Relaxed structures from a DFT study of interstitial As at the 30° Shockley partial in Si (Fd-3m)

They can include metastable forms and reference structures, such as a clean host or a free molecule. Learned potentials proposed many of the starting structures, and made any amorphous part.

The defect in the dipole's cell (AsSi576, charge -1), relaxed in r2SCAN:
577
Lattice="20.5541 -18.8822 0.9265 19.5229 18.8822 -0.7957 0 0 15.3992" pbc="T T T"
Si 11.986 6.652 -0.259
Si 11.993 9.031 -0.304
Si 27.573 9.803 -0.283
Si 25.387 6.66 -0.173
Si 25.364 9.009 -0.186
Si 14.233 9.814 -0.197
Si 14.256 12.182 -0.181
Si 16.549 3.534 -0.073
Si 23.225 3.525 -0.053
Si 16.498 5.891 -0.143
Si 23.173 5.877 -0.116
Si 18.724 6.668 -0.115
Si 18.706 9.024 -0.137
Si 20.93 9.804 -0.133
Si 20.941 12.161 -0.11
Si 23.161 12.946 -0.137
Si 16.501 12.955 -0.118
Si 16.562 15.314 -0.054
Si 23.2 15.302 -0.074
Si 21.015 2.738 -0.028
Si 18.808 16.105 -0.026
Si 12.38 -0.413 0.146
Si 18.895 -0.399 0.106
Si 25.577 -0.404 0.1
Si 14.548 0.39 0.079
Si 21.094 0.384 0.1
Si 23.518 -3.541 0.237
Si 19.038 -2.753 0.195
Si 12.42 -2.782 0.267
Si 25.742 -2.754 0.281
Si 28.084 -6.66 0.422
Si 10.288 -6.043 0.429
Si 10.284 -3.734 0.433
Si 8.05 -6.743 0.544
Si 30.321 -5.837 0.526
Si 30.323 -3.447 0.472
Si 5.882 -2.772 0.662
Si 32.601 -2.714 0.818
Si 5.97 -0.392 0.833
Si 3.813 0.411 0.918
Si 39.576 -0.41 1.052
Si 37.388 0.395 1.096
Si 32.823 -0.368 1.249
Si 4.075 2.765 1.155
Si 6.341 3.532 1.242
Si 6.382 5.897 1.322
Si 33.12 3.608 1.418
Si 33.133 5.946 1.468
Si 8.629 6.652 1.526
Si 30.91 2.874 1.647
Si 28.693 6.725 1.607
Si 28.683 9.06 1.628
Si 10.876 9.847 1.593
Si 9.19 -0.627 1.714
Si 10.953 2.694 1.687
Si 13.137 5.882 1.692
Si 26.501 5.895 1.749
Si 15.357 9.032 1.741
Si 24.254 9.795 1.748
Si 13.175 3.519 1.772
Si 26.547 3.543 1.816
Si 19.841 5.882 1.82
Si 15.367 6.671 1.767
Si 22.06 6.662 1.809
Si 22.037 9.015 1.79
Si 17.591 9.808 1.786
Si 24.254 12.144 1.771
Si 17.611 12.167 1.807
Si 19.842 12.95 1.824
Si 17.677 2.746 1.877
Si 24.346 2.743 1.877
Si 19.895 3.527 1.885
Si 19.898 15.306 1.889
Si 22.125 16.104 1.874
Si 22.25 -0.401 2.018
Si 28.827 -0.37 2.025
Si 11.247 0.367 2.042
Si 17.79 0.393 2.026
Si 24.451 0.389 2.004
Si 17.976 -16.117 2.079
Si 20.2 -15.319 2.067
Si 20.244 -12.962 2.144
Si 20.17 -3.536 2.128
Si 15.719 -2.754 2.136
Si 22.385 -2.754 2.141
Si 15.588 -0.4 2.055
Si 15.822 -12.159 2.194
Si 22.473 -12.177 2.166
Si 15.82 -9.81 2.225
Si 22.487 -9.818 2.201
Si 18.035 -9.027 2.192
Si 18.011 -6.674 2.184
Si 24.707 -6.675 2.237
Si 13.567 -5.907 2.242
Si 20.227 -5.891 2.18
Si 13.523 -3.554 2.195
Si 26.898 -3.522 2.246
Si 11.385 -9.067 2.342
Si 24.719 -9.038 2.253
Si 26.938 -5.886 2.321
Si 9.171 -2.888 2.324
Si 29.126 -2.701 2.333
Si 30.907 0.62 2.277
Si 29.202 -9.847 2.415
Si 11.372 -6.729 2.367
Si 31.449 -6.651 2.484
Si 6.942 -5.959 2.486
Si 6.963 -3.62 2.537
Si 33.701 -5.899 2.662
Si 33.748 -3.534 2.727
Si 7.262 0.364 2.693
Si 36.021 -2.772 2.805
Si 2.764 -0.411 2.835
Si 0.59 0.4 2.872
Si 36.309 -0.416 3.007
Si 34.138 0.385 3.085
Si 7.483 2.705 3.151
Si 34.209 2.764 3.289
Si 32.029 6.717 3.413
Si 9.751 3.435 3.542
Si 29.799 3.715 3.54
Si 9.755 5.827 3.485
Si 29.788 6.026 3.533
Si 11.992 9.037 3.546
Si 11.989 6.655 3.589
Si 27.571 9.829 3.572
Si 14.317 2.738 3.739
Si 27.66 2.763 3.739
Si 16.494 5.888 3.71
Si 23.178 5.882 3.734
Si 18.721 6.668 3.737
Si 25.388 6.675 3.679
Si 18.706 9.025 3.716
Si 25.365 9.025 3.666
Si 14.232 9.818 3.654
Si 20.931 9.806 3.719
Si 14.255 12.187 3.674
Si 20.946 12.164 3.742
Si 23.17 12.948 3.714
Si 16.502 12.952 3.733
Si 21.025 2.743 3.821
Si 16.542 3.53 3.781
Si 23.235 3.528 3.8
Si 16.563 15.309 3.801
Si 23.22 15.306 3.775
Si 18.805 16.104 3.824
Si 18.945 -0.395 3.941
Si 21.146 0.389 3.935
Si 27.718 0.399 3.935
Si 21.297 -16.114 3.98
Si 16.894 -15.315 4.027
Si 23.533 -15.318 4.014
Si 19.048 -2.749 4.041
Si 25.534 -0.39 3.964
Si 14.434 0.388 3.961
Si 16.922 -12.958 4.099
Si 23.585 -12.958 4.093
Si 19.141 -12.171 4.078
Si 19.146 -9.814 4.112
Si 21.37 -9.031 4.122
Si 21.349 -6.674 4.113
Si 16.898 -5.892 4.109
Si 23.575 -5.893 4.147
Si 16.842 -3.539 4.06
Si 23.522 -3.537 4.086
Si 12.413 -2.774 4.126
Si 25.741 -2.739 4.134
Si 12.224 -0.428 4.053
Si 25.825 -12.182 4.164
Si 12.507 -9.835 4.237
Si 25.847 -9.814 4.191
Si 14.711 -9.029 4.159
Si 14.689 -6.68 4.155
Si 28.086 -9.03 4.312
Si 28.093 -6.649 4.273
Si 10.242 -5.914 4.288
Si 10.224 -3.554 4.298
Si 30.346 -3.433 4.32
Si 8.039 -6.713 4.399
Si 30.332 -5.824 4.372
Si 5.923 -2.796 4.508
Si 6.143 -0.433 4.634
Si 32.644 -2.727 4.651
Si 3.938 0.39 4.739
Si 30.969 0.62 4.75
Si 39.578 -0.413 4.903
Si 37.415 0.399 4.938
Si 33.035 -0.397 4.99
Si 4.092 2.755 4.997
Si 6.353 3.521 5.076
Si 33.151 3.616 5.238
Si 6.39 5.889 5.163
Si 33.146 5.953 5.311
Si 30.945 2.884 5.376
Si 8.634 6.651 5.371
Si 10.875 9.856 5.443
Si 13.127 5.874 5.544
Si 28.68 6.759 5.473
Si 28.678 9.084 5.486
Si 10.924 2.682 5.552
Si 13.159 3.505 5.626
Si 26.498 5.9 5.599
Si 15.36 6.667 5.619
Si 15.353 9.032 5.593
Si 22.036 9.015 5.641
Si 17.589 9.809 5.638
Si 24.252 9.795 5.603
Si 24.249 12.143 5.629
Si 17.683 2.747 5.723
Si 24.351 2.743 5.734
Si 19.899 3.528 5.733
Si 26.551 3.546 5.663
Si 19.843 5.883 5.669
Si 22.061 6.662 5.658
Si 17.609 12.169 5.661
Si 19.841 12.953 5.675
Si 19.899 15.311 5.738
Si 22.128 16.107 5.719
Si 29.043 -0.32 5.807
Si 17.82 0.394 5.844
Si 17.987 -16.114 5.927
Si 20.205 -15.313 5.918
Si 15.627 -0.399 5.859
Si 22.248 -0.399 5.885
Si 24.447 0.388 5.884
Si 20.248 -12.956 5.994
Si 15.832 -12.152 6.038
Si 22.475 -12.168 6.017
Si 18.039 -9.023 6.042
Si 18.011 -6.671 6.036
Si 20.227 -5.889 6.03
Si 13.531 -3.555 6.044
Si 20.169 -3.535 5.977
Si 15.727 -2.753 5.978
Si 22.383 -2.753 5.99
Si 11.091 0.349 5.993
Si 15.824 -9.804 6.073
Si 22.491 -9.809 6.05
Si 24.724 -9.026 6.104
Si 24.718 -6.661 6.086
Si 13.574 -5.907 6.084
Si 26.923 -3.489 6.088
Si 11.387 -9.065 6.165
Si 11.378 -6.73 6.168
Si 26.952 -5.861 6.169
Si 29.159 -2.664 6.173
Si 29.204 -9.848 6.262
Si 31.445 -6.64 6.34
Si 9.145 -2.875 6.305
Si 6.935 -5.96 6.354
Si 6.944 -3.624 6.423
Si 33.698 -5.888 6.517
Si 33.742 -3.522 6.596
Si 7.099 0.394 6.649
Si 36.019 -2.769 6.655
Si 2.788 -0.405 6.652
Si 0.596 0.397 6.711
Si 36.343 -0.419 6.833
Si 34.206 0.414 6.875
Si 9.146 -0.624 6.964
Si 7.453 2.724 7.022
Si 34.219 2.773 7.119
Si 29.85 3.652 7.344
Si 9.747 5.834 7.339
Si 29.812 5.978 7.346
Si 32.034 6.727 7.256
Si 9.735 3.445 7.398
Si 11.984 6.657 7.439
Si 11.99 9.038 7.394
Si 27.567 9.818 7.434
Si 25.384 6.665 7.533
Si 25.362 9.014 7.518
Si 14.23 9.822 7.505
Si 14.251 12.192 7.526
Si 14.331 2.738 7.585
Si 27.691 2.786 7.579
Si 16.549 3.535 7.627
Si 23.228 3.526 7.648
Si 16.498 5.892 7.559
Si 23.173 5.878 7.586
Si 18.724 6.669 7.587
Si 18.705 9.026 7.567
Si 20.93 9.806 7.57
Si 20.939 12.163 7.594
Si 23.159 12.947 7.568
Si 16.498 12.961 7.586
Si 23.197 15.304 7.631
Si 27.884 0.439 7.724
Si 21.018 2.739 7.671
Si 16.558 15.321 7.656
Si 18.804 16.109 7.678
Si 21.298 -16.116 7.828
Si 12.379 -0.412 7.846
Si 18.911 -0.397 7.799
Si 25.636 -0.371 7.798
Si 14.548 0.39 7.779
Si 21.116 0.385 7.788
Si 16.898 -15.306 7.869
Si 23.537 -15.324 7.856
Si 16.927 -12.952 7.945
Si 23.586 -12.964 7.938
Si 19.144 -12.168 7.927
Si 16.838 -3.536 7.912
Si 23.526 -3.531 7.929
Si 19.044 -2.75 7.892
Si 25.828 -12.191 8.008
Si 19.149 -9.813 7.961
Si 25.847 -9.821 8.038
Si 14.71 -9.028 8.009
Si 21.371 -9.03 7.972
Si 14.682 -6.68 8.007
Si 21.352 -6.673 7.96
Si 16.892 -5.889 7.96
Si 23.576 -5.892 7.994
Si 12.421 -2.78 7.969
Si 25.744 -2.734 7.971
Si 12.498 -9.813 8.085
Si 28.091 -6.648 8.122
Si 10.287 -6.039 8.133
Si 10.284 -3.73 8.135
Si 28.086 -9.031 8.158
Si 30.327 -5.8 8.228
Si 30.332 -3.398 8.171
Si 8.048 -6.732 8.254
Si 5.88 -2.774 8.368
Si 32.626 -2.652 8.498
Si 5.96 -0.393 8.545
Si 30.932 0.625 8.458
Si 3.798 0.409 8.634
Si 33.044 -0.307 8.731
Si 39.563 -0.406 8.766
Si 37.372 0.395 8.809
Si 4.07 2.764 8.859
Si 6.337 3.531 8.943
Si 6.379 5.896 9.022
Si 33.142 3.598 9.078
Si 33.148 5.934 9.149
Si 30.952 2.843 9.208
Si 8.627 6.652 9.225
Si 28.702 6.708 9.306
Si 28.688 9.047 9.334
Si 10.873 9.854 9.291
Si 9.19 -0.627 9.418
Si 10.952 2.695 9.386
Si 13.135 5.884 9.389
Si 26.506 5.886 9.447
Si 15.354 9.036 9.442
Si 13.174 3.52 9.471
Si 26.551 3.53 9.505
Si 19.842 5.88 9.521
Si 15.366 6.674 9.467
Si 22.06 6.661 9.51
Si 22.037 9.014 9.491
Si 17.588 9.813 9.488
Si 24.254 9.795 9.453
Si 24.254 12.144 9.474
Si 17.605 12.173 9.512
Si 19.836 12.954 9.528
Si 17.678 2.744 9.576
Si 24.349 2.739 9.576
Si 19.896 3.525 9.584
Si 19.89 15.311 9.595
Si 22.117 16.105 9.579
Si 22.257 -0.401 9.714
Si 11.247 0.368 9.742
Si 17.797 0.391 9.719
Si 24.457 0.386 9.692
Si 17.971 -16.117 9.777
Si 20.195 -15.324 9.768
Si 20.238 -12.969 9.844
Si 20.173 -3.536 9.826
Si 15.722 -2.755 9.835
Si 22.389 -2.755 9.837
Si 28.614 -0.513 9.791
Si 15.593 -0.4 9.751
Si 15.83 -12.155 9.884
Si 22.465 -12.19 9.866
Si 15.825 -9.809 9.92
Si 22.474 -9.835 9.899
Si 18.039 -9.025 9.89
Si 18.013 -6.673 9.882
Si 24.678 -6.713 9.936
Si 13.568 -5.909 9.942
Si 20.229 -5.891 9.878
Si 13.525 -3.556 9.895
Si 26.832 -3.604 9.927
Si 11.387 -9.072 10.042
Si 24.702 -9.065 9.951
Si 26.9 -5.947 10.022
Si 9.171 -2.887 10.027
Si 29.032 -2.807 10.021
Si 29.2 -9.846 10.112
Si 11.374 -6.734 10.068
Si 31.44 -6.643 10.185
Si 6.942 -5.96 10.197
Si 6.963 -3.621 10.243
Si 33.687 -5.874 10.362
Si 33.727 -3.501 10.424
Si 7.262 0.365 10.394
Si 36 -2.757 10.51
Si 2.732 -0.408 10.553
As 30.781 -0.369 10.65
Si 0.545 0.398 10.601
Si 36.232 -0.397 10.716
Si 34.048 0.414 10.783
Si 7.482 2.707 10.851
Si 34.19 2.777 10.982
Si 32.03 6.683 11.098
Si 9.75 3.436 11.241
Si 29.825 3.578 11.174
Si 9.754 5.828 11.184
Si 29.808 5.918 11.198
Si 11.99 9.037 11.242
Si 11.988 6.655 11.286
Si 27.581 9.806 11.281
Si 14.317 2.738 11.437
Si 27.651 2.725 11.429
Si 16.493 5.886 11.408
Si 23.181 5.877 11.434
Si 18.72 6.666 11.436
Si 25.393 6.665 11.378
Si 18.705 9.024 11.414
Si 25.368 9.016 11.366
Si 14.227 9.827 11.352
Si 20.93 9.806 11.418
Si 14.244 12.199 11.37
Si 20.945 12.164 11.44
Si 23.168 12.948 11.414
Si 16.49 12.964 11.436
Si 21.023 2.739 11.519
Si 16.543 3.528 11.479
Si 23.232 3.523 11.495
Si 16.545 15.325 11.505
Si 23.219 15.306 11.475
Si 18.788 16.108 11.531
Si 18.941 -0.398 11.64
Si 21.141 0.385 11.63
Si 21.282 -16.117 11.687
Si 16.88 -15.316 11.725
Si 23.522 -15.324 11.718
Si 19.049 -2.753 11.74
Si 25.458 -0.42 11.686
Si 14.437 0.387 11.658
Si 27.615 0.37 11.683
Si 16.915 -12.96 11.796
Si 23.576 -12.966 11.795
Si 19.134 -12.176 11.777
Si 19.141 -9.82 11.813
Si 21.363 -9.04 11.822
Si 21.339 -6.684 11.813
Si 16.896 -5.898 11.808
Si 23.562 -5.91 11.847
Si 23.505 -3.554 11.789
Si 16.842 -3.544 11.76
Si 12.415 -2.777 11.825
Si 25.722 -2.77 11.826
Si 12.227 -0.43 11.75
Si 25.817 -12.193 11.865
Si 12.504 -9.861 11.931
Si 25.837 -9.829 11.891
Si 14.707 -9.042 11.856
Si 14.687 -6.691 11.854
Si 28.076 -9.05 12.013
Si 28.076 -6.677 11.973
Si 10.245 -5.92 11.989
Si 10.226 -3.559 11.998
Si 30.304 -3.469 12.002
Si 8.046 -6.73 12.104
Si 30.312 -5.852 12.084
Si 5.922 -2.794 12.209
Si 32.59 -2.715 12.348
Si 6.142 -0.432 12.332
Si 3.937 0.39 12.438
Si 39.493 -0.405 12.634
Si 32.965 -0.388 12.747
Si 37.296 0.398 12.685
Si 4.09 2.754 12.698
Si 30.863 0.61 12.787
Si 6.351 3.519 12.777
Si 33.142 3.612 12.944
Si 6.387 5.887 12.864
Si 33.139 5.946 13.013
Si 30.928 2.902 13.099
Si 8.632 6.646 13.072
Si 10.875 9.84 13.145
Si 13.127 5.873 13.242
Si 28.712 6.672 13.164
Si 28.694 9.02 13.182
Si 10.926 2.682 13.25
Si 13.16 3.505 13.325
Si 26.503 5.879 13.296
Si 15.36 6.667 13.315
Si 15.352 9.031 13.287
Si 22.037 9.013 13.338
Si 17.587 9.809 13.334
Si 24.254 9.791 13.3
Si 24.251 12.14 13.326
Si 17.681 2.745 13.422
Si 24.339 2.732 13.43
Si 19.898 3.526 13.431
Si 26.544 3.525 13.351
Si 19.843 5.88 13.367
Si 22.061 6.66 13.356
Si 17.608 12.169 13.354
Si 19.84 12.952 13.371
Si 19.898 15.31 13.434
Si 22.127 16.106 13.417
Si 17.817 0.392 13.543
Si 17.953 -16.116 13.637
Si 20.183 -15.321 13.624
Si 15.624 -0.402 13.558
Si 22.206 -0.41 13.597
Si 28.89 -0.384 13.562
Si 24.392 0.378 13.595
Si 20.235 -12.963 13.696
Si 15.825 -12.158 13.739
Si 22.464 -12.177 13.719
Si 18.033 -9.029 13.743
Si 18.006 -6.678 13.738
Si 20.221 -5.896 13.732
Si 13.53 -3.562 13.742
Si 20.161 -3.542 13.681
Si 15.726 -2.757 13.677
Si 22.374 -2.762 13.694
Si 11.096 0.349 13.69
Si 15.819 -9.811 13.774
Si 22.482 -9.819 13.751
Si 24.715 -9.041 13.804
Si 24.702 -6.679 13.787
Si 13.572 -5.916 13.783
Si 26.894 -3.527 13.789
Si 11.387 -9.084 13.86
Si 11.377 -6.745 13.865
Si 26.935 -5.891 13.867
Si 29.13 -2.719 13.873
Si 29.201 -9.855 13.963
Si 31.441 -6.663 14.038
Si 6.937 -5.963 14.049
Si 9.146 -2.877 14.002
Si 6.947 -3.626 14.12
Si 33.686 -5.892 14.221
Si 33.718 -3.522 14.282
Si 2.785 -0.406 14.343
Si 7.108 0.395 14.341
Si 35.99 -2.764 14.367
Si 0.59 0.398 14.4
Si 36.185 -0.402 14.614
Si 9.152 -0.625 14.658
Si 33.988 0.422 14.729
Si 7.456 2.725 14.72
Si 34.17 2.784 14.854
Si 9.749 5.832 15.039
Si 32.025 6.712 14.961
Si 9.737 3.444 15.098
Si 29.834 3.566 15.094
Si 29.818 5.916 15.085
Si 14.33 2.738 15.284
Si 27.649 2.759 15.285
Si 21.294 -16.116 15.526
Si 27.772 0.411 15.457
Si 16.87 -15.315 15.585
Si 23.534 -15.324 15.555
Si 23.583 -12.965 15.637
Si 19.133 -12.175 15.63
Si 16.832 -3.54 15.613
Si 16.911 -12.959 15.652
Si 25.825 -12.194 15.709
Si 19.143 -9.818 15.663
Si 25.844 -9.825 15.739
Si 14.704 -9.037 15.71
Si 21.366 -9.035 15.673
Si 14.677 -6.688 15.708
Si 21.347 -6.678 15.663
Si 16.887 -5.894 15.661
Si 23.572 -5.898 15.696
Si 12.49 -9.825 15.787
Si 28.082 -9.04 15.86
